Calculations on CuPdP2O7 (C2/c) (at 300 K) with DFT-r2SCAN yield a wavenumber below which modes carry 50% of the heat in a polycrystal with 100 nm grains of 64 cm⁻¹ and a wavenumber below which modes carry 90% of the heat in a polycrystal with 100 nm grains of 212 cm⁻¹.
Calculations on MgIn2(BO3)2 (P-1) (at 600 K) with DFT-r2SCAN yield a wavenumber below which modes carry 50% of the heat in a polycrystal with 100 nm grains of 70 cm⁻¹ and a wavenumber below which modes carry 90% of the heat in a polycrystal with 100 nm grains of 259 cm⁻¹.
Calculations on MnTiTeO6 (P-31c) (at 300 K) with r2SCAN+U yield a wavenumber below which modes carry 50% of the heat in a polycrystal with 100 nm grains of 85 cm⁻¹ and a wavenumber below which modes carry 90% of the heat in a polycrystal with 100 nm grains of 258 cm⁻¹.
With DFT-r2SCAN, we obtain for Zn3GaCr8S16 (R3m) (at 300 K) a wavenumber below which modes carry 50% of the heat in a polycrystal with 100 nm grains of 79 cm⁻¹ and a wavenumber below which modes carry 90% of the heat in a polycrystal with 100 nm grains of 174 cm⁻¹.
Calculations on MgGa2S4 (R-3m) (at 600 K) with r2SCAN+rVV10 yield a wavenumber below which modes carry 50% of the heat in a polycrystal with 100 nm grains of 87 cm⁻¹ and a wavenumber below which modes carry 90% of the heat in a polycrystal with 100 nm grains of 141 cm⁻¹.
Calculations on Ag2GaBSe4 (I-4) (at 300 K) with DFT-r2SCAN yield a wavenumber below which modes carry 50% of the heat in a polycrystal with 100 nm grains of 38 cm⁻¹ and a wavenumber below which modes carry 90% of the heat in a polycrystal with 100 nm grains of 132 cm⁻¹.
With DFT-r2SCAN, we obtain for La3NiGaS7 (P63) (at 600 K) a wavenumber below which modes carry 50% of the heat in a polycrystal with 100 nm grains of 37 cm⁻¹ and a wavenumber below which modes carry 90% of the heat in a polycrystal with 100 nm grains of 101 cm⁻¹.
With r2SCAN+rVV10, we obtain for Ba2SrIn2As4 (C2/m) (at 300 K) a wavenumber below which modes carry 50% of the heat in a polycrystal with 100 nm grains of 44 cm⁻¹ and a wavenumber below which modes carry 90% of the heat in a polycrystal with 100 nm grains of 101 cm⁻¹.
With DFT-r2SCAN, we obtain for Ba2Cu2GaF12 (P-1) (at 300 K) a wavenumber below which modes carry 50% of the heat in a polycrystal with 100 nm grains of 52 cm⁻¹ and a wavenumber below which modes carry 90% of the heat in a polycrystal with 100 nm grains of 232 cm⁻¹.
Calculations on ZnVO3 (Pnma) (at 300 K) with r2SCAN+U yield a wavenumber below which modes carry 50% of the heat in a polycrystal with 100 nm grains of 108 cm⁻¹ and a wavenumber below which modes carry 90% of the heat in a polycrystal with 100 nm grains of 296 cm⁻¹.
With DFT-r2SCAN, we obtain for monoclinic NiP2 (C2/c) (at 300 K) a wavenumber below which modes carry 50% of the heat in a polycrystal with 100 nm grains of 143 cm⁻¹ and a wavenumber below which modes carry 90% of the heat in a polycrystal with 100 nm grains of 237 cm⁻¹.
With DFT-r2SCAN, we obtain for Ca2MnAlSe5 (Cmc21) (at 300 K) a wavenumber below which modes carry 50% of the heat in a polycrystal with 100 nm grains of 54 cm⁻¹ and a wavenumber below which modes carry 90% of the heat in a polycrystal with 100 nm grains of 140 cm⁻¹.
Calculations on GaSiS3 (P-31m) (at 600 K) with r2SCAN+rVV10 yield a wavenumber below which modes carry 50% of the heat in a polycrystal with 100 nm grains of 45 cm⁻¹ and a wavenumber below which modes carry 90% of the heat in a polycrystal with 100 nm grains of 159 cm⁻¹.
Calculations on VSb(PO4)2 (P21/m) (at 600 K) with r2SCAN+U yield a wavenumber below which modes carry 50% of the heat in a polycrystal with 100 nm grains of 65 cm⁻¹ and a wavenumber below which modes carry 90% of the heat in a polycrystal with 100 nm grains of 353 cm⁻¹.
Calculations on simmonsite Na2LiAlF6 (at 300 K) with DFT-r2SCAN yield a wavenumber below which modes carry 50% of the heat in a polycrystal with 100 nm grains of 71 cm⁻¹ and a wavenumber below which modes carry 90% of the heat in a polycrystal with 100 nm grains of 362 cm⁻¹.
Calculations on Y2VO4(AsO4) (I-4m2) (at 300 K) with DFT-r2SCAN yield a wavenumber below which modes carry 50% of the heat in a polycrystal with 100 nm grains of 92 cm⁻¹ and a wavenumber below which modes carry 90% of the heat in a polycrystal with 100 nm grains of 207 cm⁻¹.